[optB86b-vdW] orthorhombic barium sulphate (BaSO4) (Pnma): lattice constant a = 8.873 Å, lattice constant b = 5.437 Å, lattice constant c = 7.154 Å [experiment: a = 8.88 Å (oP24, on the paper's own axes)]
[r2SCANh] B1 rubidium fluoride: electronic permittivity = 2.01 [experiment: electronic permittivity 1.9 (NaCl type, infrared reflectivity oscillator fit)]
[PBE] tetragonal potassium metaperiodate (KIO4) (I41/a): static dielectric constant = 6.5 [experiment: static permittivity 5.09 (scheelite structure, polycrystal, 298 K)]
[r2SCANh] scheelite-type barium molybdate(VI): highest phonon at Γ with LO-TO splitting = 930 cm⁻¹
[PBEsol-1/2] pyrite-type RuS2 (Pa-3), on the r2SCAN structure: theoretical least direct gap = 2.04 eV [experiment: smallest direct gap 1.85 eV]
[G₀W₀@r2SCAN] CsCl-type caesium bromide, at the r2SCAN+rVV10 geometry: theoretical least direct gap = 7.39 eV [experiment: band gap 7.3 eV]
[BLYP] 211 MAX phase Nb2AlC (remark: without LO-TO splitting): highest zone-center phonon frequency = 589 cm⁻¹
[PBE0] orthorhombic calcium tantalum oxynitride (CaTaO2N) (Pmc21): lattice constant a = 7.783 Å, lattice constant b = 5.562 Å, lattice constant c = 5.667 Å